First-principles data

revTPSS predicts that vanadium aluminum carbide MAX phase ((112̄0) biaxial strain, ε = -2.4%) has a D(E) averaged from about 0.2 eV below to about 0.2 eV above EF of 0.528 states/eV per atom.
DFT (r2SCAN) gives CeAg₃As₂ (space group P3̄m1, #164) (cell parameters taken from CeAg₃Sb₂) a D(E) averaged from about 0.2 eV below to about 0.2 eV above EF of 1.344 states/eV per atom, a spin polarization P close to the Fermi level of 97.69 % and a largest single-site spin moment (m_max) of 0.912 Bohr magnetons.
hybrid DFT (HSE06) gives Cu₂ZnSi₂ (space group C2/m, #12) ((001) biaxial strain, ε = +2%) a D(E) averaged from about 0.2 eV below to about 0.2 eV above EF of 0.253 states/eV per atom and a direction-averaged in-plane stress σip (positive for tension) of 3.332 GPa.
SCAN gives RuIrNi₃Al₅ (space group P4mm, #99) ((001) biaxial strain, ε = +1%) a D(E) averaged from about 0.2 eV below to about 0.2 eV above EF of 0.394 states/eV per atom.
DFT-PBEsol predicts that Cu₅Ge (space group C2/m, #12) (under biaxial strain of -3.6% in the (100) plane, other dimensions fixed) has a D(E) averaged from about 0.2 eV below to about 0.2 eV above EF of 0.283 states/eV per atom, a strain-induced change in total energy of 38.71 meV atom⁻¹ and a direction-averaged in-plane stress σip (positive for tension) of -15.64 GPa.
r²SCAN+D3(BJ)-ATM gives Ca₂YSe₃ (space group P3̄m1, #164) (cell parameters taken from Ca₂YS₃) a D(E) averaged from about 0.2 eV below to about 0.2 eV above EF of 0.200 states/eV per atom.
WC gives FeTi₂BiO₆ (space group I4mm, #107) (cell parameters taken from ScTi₂BiO₆) a D(E) averaged from about 0.2 eV below to about 0.2 eV above EF of 0.580 states/eV per atom, a spin polarization P close to the Fermi level of -20.88 % and a largest single-site spin moment (m_max) of 3.473 Bohr magnetons.
BEEF-vdW predicts that MoZrNbN2 (space group R3m) has a D(E) averaged from about 0.2 eV below to about 0.2 eV above EF of 0.430 states/eV per atom.
r²SCAN+D3(BJ) gives In₃PAs₂ (space group P3̄m1, #164) (remark: doubtful) a D(E) averaged from about 0.2 eV below to about 0.2 eV above EF of 0.462 states/eV per atom.
DFT-PBEsol predicts that PdCuAu₆ (space group I4/mmm, #139) has a D(E) averaged from about 0.2 eV below to about 0.2 eV above EF of 0.342 states/eV per atom.
HISS gives Y3PdIn5 (space group P-62m) (-1.5% uniaxial strain along [1-100]) a D(E) averaged from about 0.2 eV below to about 0.2 eV above EF of 0.230 states/eV per atom, a strain-induced change in total energy of 1.951 meV atom⁻¹ and a longitudinal stress in uniaxial tension (+) or compression (−) of -1.783 GPa.
r²SCAN+rVV10 gives Hf₆MnAs₂ (space group P6̄2m, #189) a D(E) averaged from about 0.2 eV below to about 0.2 eV above EF of 0.637 states/eV per atom, a spin polarization P close to the Fermi level of -5.27 % and a largest single-site spin moment (m_max) of 2.317 Bohr magnetons.